Simulation summary

Within HSE06 hybrid DFT, Si3P4 [C2/m, monoclinic] is found to have a V/N of 21.9 Å^3/atom.
HgCdTeSe [R3m, rhombohedral] was studied in r2SCAN meta-GGA, where its net spin moment equals 0.00 μB per atom.
Within r2SCAN meta-GGA, Be6GeO8 [I-42m, tetragonal] is found to have a shear modulus of 126 GPa and a tensile modulus of 309 GPa.
Within r2SCAN meta-GGA, RbLiScIn3Te6 [R3m, rhombohedral] is found to have a D_calc of 5.63 g/cm³, a decomposition energy ΔEd (compound minus competing phases) of 78 meV/atom, a cohesive energy Ec of 3.11 eV atom⁻¹ and a density of states at the Fermi energy of 0.14 per eV per atom.
Within r2SCAN+rVV10, the (0001) surface plane of Hf4AsN4Cl2 [R-3m, rhombohedral] is found to have a surface energy per unit area of 0.14 J/m².
Li3Mn4FeNi3CuGe4 [P-43m] was studied in r2SCAN meta-GGA, where its net spin moment equals 1.15 μB per atom.
The (110) surface plane of MgScCrS4 [Imma, orthorhombic] was studied in r2SCAN meta-GGA, where its ionization energy equals 5.65 eV.
Within HSE06 hybrid DFT, Rb3KBa4Ti4Nb4O24 [P3m1, trigonal] is found to have a calculated smallest direct band-gap energy Eg,dir of 3.80 eV and a calculated Eg^SOC of 3.75 eV.
PtCdBi [F-43m, cubic] was studied in r2SCAN+rVV10, where its bulk modulus B0 equals 102 GPa.
Zr4NbN5 [I4/m, tetragonal] was studied in r2SCAN with the coupling to phonons, where its electronic heat capacity coefficient γel (r2SCAN functional) equals 13.23 mJ/(mol K²).
Within r2SCAN+rVV10, the (011) surface plane of ScGa2 [Cmcm, orthorhombic] is found to have an E_vac − EF of 4.16 eV.
Within r2SCAN meta-GGA, MnAl3N4 [P-43m] is found to have a bulk modulus B0 of 193 GPa.
Cs2SrNiF6 [Fm-3m, cubic] was studied in a learned potential, quasi-harmonic to first order, on a structure that the potential relaxed and DFT didn't, where its linear thermal expansion coefficient αc at 300 K calculated with a machine learning interatomic potential equals 15.6 ppm/K.
Within r2SCAN meta-GGA, indium monosulfide [Pnnm, orthorhombic] is found to have a shear modulus of 15 GPa and a tensile modulus of 38 GPa.
Within Boltzmann equation in the hybrid HSE06, lithium niobite [R3m, rhombohedral] (temperature: 300) is found to have an average lattice thermal conductivity at 300 K (HSE06) of 17.7 W m⁻¹ K⁻¹, a phonon thermal conductivity κph in the direction where it is lowest, from the Boltzmann equation with HSE06 at 300 K of 5.63 W m⁻¹ K⁻¹, a lattice thermal conductivity anisotropy ratio κ_max/κ_min at 300 K (BTE, HSE06) of 4.21, a HSE06-BTE average phonon linewidth normalized by frequency at 300 K of 2.55 % and a fractional contribution of the wave-like channel to κph at T = 300 K (BTE, HSE06 force constants) of 1.25 %.
The (111) surface plane of m-zirconium dioxide was studied in r2SCAN+rVV10, where its surface energy per unit area equals 1.57 J/m². Experiment gives ZrO2 (monoclinic, P21/c) a mean surface energy of 1.9 J/m² (surface enthalpy, derived from experimental data).
Within Boltzmann equation in r2SCAN, CsGaP2 [P2_1, monoclinic] (temperature: 300) is found to have an average κL at 300 K (BTE, r2SCAN) of 1.74 W m⁻¹ K⁻¹, a 300 K lattice thermal conductivity (LTC) in the lowest-κ direction from r2SCAN Boltzmann transport calculations of 0.80 W m⁻¹ K⁻¹, an anisotropy factor κ_lat(max)/κ_lat(min) at T = 300 K from the BTE with the r2SCAN meta-GGA of 2.81, an average phonon linewidth-to-frequency ratio at 300 K from the Boltzmann transport equation with r2SCAN of 1.42 % and a wave-like tunneling fraction of the lattice thermal conductivity at 300 K from the Boltzmann transport equation with r2SCAN of 2.44 %.
Within HSE06 hybrid DFT, orthorhombic zinc tin nitride [Pna2_1, orthorhombic] is found to have a V/N of 13.4 Å^3/atom.
Within harmonic phonons (r2SCAN+U, with PBEsol+U's Born charges), CaCu2O3 [Cmmm] (element: Ca) is found to have a softest zone-centre optic mode frequency (r²SCAN+U, negative when imaginary) of 69 cm^-1, a highest Γ-point phonon frequency without LO-TO splitting (r2SCAN+U) of 637 cm^-1, a lowest phonon frequency at cell-doubling wave vectors (r2SCAN+U, negative if imaginary) of -24 cm^-1, a frequency of the most unstable phonon mode from r²SCAN+U (negative, or 0 if all modes are stable) of -24 cm^-1 and an upper limit of the r²SCAN+U phonon spectrum of 686 cm^-1.
Within HSE06 hybrid DFT, Li8TaNb7O24 [R3, rhombohedral] is found to have a calculated bandgap of 5.15 eV.
Within r2SCAN meta-GGA, tetragonal PTO [P4mm, tetragonal] is found to have a D_calc of 7.60 g/cm³, a decomposition energy ΔEd (compound minus competing phases) of -28 meV/atom and a cohesive energy Ec of 5.73 eV atom⁻¹. Measurements on it find a density of 7.9 g/cm³ (single crystal).
Within r2SCAN meta-GGA, the (20-21) surface of RuB3 [P-6m2] is found to have a surface energy per unit area of 2.27 J/m².
LiSm9Ir4O24 [I4_1, tetragonal] was studied in r2SCAN meta-GGA (remark: 4f moments left out), where its net spin moment equals 0.00 μB per atom.
Within G0W0 from r2SCAN, V2CoNi [P4/mmm, tetragonal] (start: r²SCAN) is found to have an excited-electron lifetime at 2 eV from one-shot GW of 4.9 fs, an inelastic mean free path of electrons at 2 eV from one-shot GW of 1.5 nm, a G0W0 hole lifetime at 2 eV of 4.4 fs, a hole λ_inel (2 eV, G₀W₀) of 1.1 nm and an inelastic mean free path of electrons at 5 eV from one-shot GW of 0.9 nm.
Cr2TiV2O10 [P21/c] (temperature: 300, mass of: Cr, mass: 27.0) was studied in Boltzmann equation in r2SCAN+U, with Cr's mass set to 27 (remark: without scattering by spins), where its r2SCAN+U Boltzmann-transport lattice thermal conductivity κ_lat at 300 K, averaged over x, y and z, with the mass of one element artificially changed equals 12.36 W m⁻¹ K⁻¹, its phonon thermal conductivity κph in the best heat-conducting direction at 300 K with the mass of one atomic species altered (Boltzmann transport, r2SCAN with a Hubbard U correction) equals 14.30 W m⁻¹ K⁻¹, its lowest directional κL at 300 K (r2SCAN+U, phonon BTE, one element's mass altered) equals 8.52 W m⁻¹ K⁻¹, its max/min anisotropy of κ_lat at 300 K from the r2SCAN+U phonon BTE with mass substitution on one element equals 1.68, its average isotopically pure lattice thermal conductivity at 300 K (BTE, r2SCAN+U, atomic mass of one element modified) equals 12.40 W m⁻¹ K⁻¹ and its κL along a at 300 K (r2SCAN+U BTE, one element's mass changed) equals 14.26 W m⁻¹ K⁻¹.
Within r2SCAN meta-GGA, WRe8C [Pmn21] is found to have a V/N of 13.9 Å^3/atom.
The (01-18) surface plane of ordered Si3Sb1.5As0.5 [R3m, rhombohedral] was studied in r2SCAN+rVV10 (remark: may be polar), where its surface energy per unit area equals 0.86 J/m².
GaAl4As5 [P3m1] was studied in r2SCAN, from the elastic constants, where its polycrystalline longitudinal sound velocity equals 5.80 km s⁻¹, its transverse elastic wave velocity vt of the polycrystalline material equals 3.35 km s⁻¹ and its θD from the elastic constants Cij equals 388 K.
Within r2SCAN meta-GGA, Ti2O2N [C2/m, monoclinic] is found to have a bulk modulus B0 of 211 GPa.
Within r2SCAN+U+rVV10, CuAlF5 [C2/c] (remark: without LO-TO splitting) is found to have an ω_max(Γ) of 662 cm^-1.
Ga4OSe4 [P-3m1, trigonal] was studied in r2SCAN meta-GGA, where its E_form equals -0.90 eV atom⁻¹.
ZnGa3 [Cm, monoclinic] was studied in r2SCAN meta-GGA, where its net spin moment equals 0.00 μB per atom.